DFT results

r2SCAN+rVV10 predicts that orthorhombic LuNiAl2 (001) (Cmcm, orthorhombic) (13.5 Å thin film) has a work function φ of 4.1 eV.
r2SCAN meta-GGA gives orthorhombic SrHN (010) (Pnma, orthorhombic) (9.7 Å thin film) an E_surf of 0.9 J m⁻².
DFT (PBEsol) gives C on the O site (next to 1 Sn) in Ruddlesden-Popper barium orthostannate (I4/mmm, tetragonal) (5% C doping) a net spin magnetic moment per cell of 2 Bohr magnetons and a maximum site-projected spin moment of 1.150 Bohr magnetons.
r2SCAN meta-GGA gives tetragonal YTi2Co3 (P4/mmm, tetragonal) a volume per atom of 15 Å³/atom.
r2SCAN meta-GGA gives a neutral Ba monovacancy (site 1 of 2) in trigonal Ba3Ti2InO9 (P-3m1, trigonal) (30-atom cell, chemical potentials of the pure elements) an E_form of 9.5 eV.
DFT (PBEsol) gives In substituting for Zn in ZnGeO3 (Pnma) (1 in 8) (remark: doubtful) a ΔE_sub of 1.0 eV.
DFT (PBEsol) gives a (0001) thin film of Pt3Ag2 (approximately 12 Å thick, with Cu on the outermost Pt sites) a calculated band gap Eg of 0.0 eV.
r2SCAN meta-GGA predicts that Ir on the Pt site in tetragonal PtAl8 (I4/mmm, tetragonal) (1/8 substitution) has a ΔE_sub of 0.0 eV.
r2SCAN meta-GGA predicts that monoclinic InGa4AlSb6 (010) (Cm, monoclinic) (19.6 Å thin film) has an E_surf of 0.5 J m⁻².
r2SCAN+rVV10 gives O substituting for Cl (site 2 of 4) in GaAlCl4 (P21/c) (1 in 16) a ΔE_sub of -0.2 eV.
r2SCAN+rVV10 predicts that tetragonal zinc telluride (P4/nmm, tetragonal) has an elastic stiffness coefficient c44 of 13.45 GPa and a polycrystalline Poisson's ratio ν (Hill average) of 0.231. In the lab, ZnTe (F-43m) shows a Poisson's ratio of 0.31.
SOGGA gives monoclinic La2NiPtO6 (C2/m, monoclinic) (remark: not the ground state) a maximum site-projected spin moment of 1.432 Bohr magnetons.
DFT (PBEsol) gives MnCo7 (P4/mmm) a N(E) within ~0.4 eV of EF of 1.494 states/eV per atom, a spin polarization near EF of -12.22 % and a maximum site-projected spin moment of 1.703 Bohr magnetons.
HSE06 hybrid DFT gives Pt on the Rh site in cubic V6RhCu (Pm-3, cubic) (1/4 substitution) a N(E) within ~0.4 eV of EF of 0.707 states/eV per atom.
r2SCAN meta-GGA predicts that rhombohedral Bi2AsTe (10-10) (R-3m, rhombohedral) (5.2 Å thin film) (remark: doubtful) has a work function φ of 4.0 eV.
r2SCAN meta-GGA gives orthorhombic YRuSi (010) (Pnma, orthorhombic) (6.4 Å thin film) an E_surf of 1.7 J m⁻².
HSE06 hybrid DFT predicts that Tl on the Al site in rhombohedral BaAl (R-3m, rhombohedral) (1/14 substitution) (remark: doubtful) has a calculated widest gap in the density of states around EF of 0.296 eV and a calculated HOMO-LUMO energy gap ΔEHL of 0.296 eV.
vdW-DF2 predicts that trigonal Ti6Bi2N (0001) (P-3m1, trigonal) (14.4 Å thin film) has a work function φ of 4.2 eV.
r2SCAN+SOC gives hexagonal V4AuAsN2 (P-6m2, hexagonal) a N(E) within ~0.2 eV of EF of 0.775 states/eV per atom.
HSE06 hybrid DFT gives In on the Al site in tetragonal manganese aluminum (P4/mmm, tetragonal) (1/16 substitution) a N(E) within ~0.4 eV of EF of 0.431 states/eV per atom, a spin polarization near EF of -47.19 %, a net spin magnetic moment per cell of 54.11 Bohr magnetons and a maximum site-projected spin moment of 3.589 Bohr magnetons.
HISS predicts that a neutral C vacancy (next to 1 Ta and 5 Ti) in TaTi4C5 (I4/m) (30-atom cell) has a N(E) within ~0.4 eV of EF of 0.149 states/eV per atom.
DFT (PBEsol) predicts that As on the Ta site in ferroelectric lithium tantalate (R3c, rhombohedral) (1/8 substitution) (remark: doubtful: two programs disagree under PBEsol) has a ΔE_sub of 6.3 eV.
rev-vdW-DF2 gives graphite (C) (P63/mmc) an optical reflectance for 589 nm light of 28.10 %, a refractive index at 589 nm of 2.598, an extinction coefficient κ (λ = 589 nm) of 1.228 and a refractive index at 193 nm of 0.921. Measurements on C (P63/mmc) find a refractive index of 2.5 (graphite, at 589 nm).
HISS+SOC predicts that orthorhombic CsCuSe (100) (Cmcm, orthorhombic) (10.9 Å thin film) (remark: doubtful: it includes the strain energy of another functional's geometry) has an E_surf of 0.2 J m⁻².